First-principles data

r2SCAN-L predicts that NiMo2Nb [R-3m] has a calculated band gap of 0.0 eV. MS0 gives GdSn3 [P4/mmm] (-1.5% uniaxial strain along [110], other dimensions held) a calculated band gap of 0.0 eV. HSE predicts that Sn2Cd3S3Se2 [R3m] has a calculated band gap of 1.0 eV. GGA-PBEsol gives In3Rh [Pnma] a calculated band gap of 0.0 eV. vdW-DF-cx predicts that NiMo2Ta [R-3m] has a calculated band gap of 0.0 eV. HSE gives Au2Ni5Sb [I4/mmm] (at the lattice parameters of Ni5Mn2Sb) a calculated band gap of 0.0 eV. WC gives PdFe4Mn5 [P4/mmm] a calculated band gap of 0.0 eV. HSE gives Fe2SrSe4 [I4/m] (+2.4% equibiaxial strain in (001), other strain components zero) a calculated band gap of 0.0 eV.